Computed values

Crystal & Symmetry & Case & Method & Remark & Result & measured \\
\hline
anatase-type ZrO$_2$ & I4$_1$/amd & (110) face, 4.2 Å thin film & LDA & - & ionisation energy 5.5 eV & - \\
hcp Li & - & (0001) face, 10.2 Å thin film & LDA & doubtful: it includes the strain energy of another functional's geometry & surface energy 0.5 J/m^2 & - \\
LaAsO$_3$ & P2$_1$/m & (001) face, 18.2 Å thin film & PET-OMat-S (machine-learned potential) & - & surface energy 0.4 J/m^2 & - \\
GaAlAsSb & Cm & - & GGA-PBEsol & - & hole conductivity effective mass (directional harmonic mean) 0.080 mₑ & - \\
Li$_2$HfO$_3$ & C2/c & - & WC & doubtful: it includes the strain energy of another functional's geometry & E$_f$ -2.8 eV per atom & formation enthalpy = -1774 kJ/mol (monoclinic, 298 K) \\
HfZrO$_4$ & P2$_1$/m & Hf$_{i}^{×}$, supercell of 24 atoms & HSE06@PBE & - & calculated widest gap in the density of states around E$_F$ 3.225 eV; calculated E$_{LUMO}$ − E$_{HOMO}$ 1.533 eV & - \\
MgHg$_4$Te$_5$ & F222 & Al$_{Hg}$ (site 1 of 2), 1-in-12 replacement & GGA-PBEsol & - & cell parameter a 6.509 Å; b-axis lattice constant 6.509 Å; c-axis length 32.27 Å; ⟨d$_{NN}$⟩ (dopant site, 4-fold coordination) 2.654 Å; lattice volume change on a per-atom basis -0.234 % & - \\
CoAuIn$_4$ & R-3m & - & MACE-MPA-0 (machine-learned potential) & - & C$_{44}$ 27.42 GPa; Voigt-Reuss-Hill Poisson ratio ν$_{VRH}$ 0.324; longitudinal wave velocity of the polycrystalline aggregate 3.470 km/s; speed of sound (shear waves, polycrystal) 1.769 km/s; Θ$_D$ (elastic) 210.3 K & - \\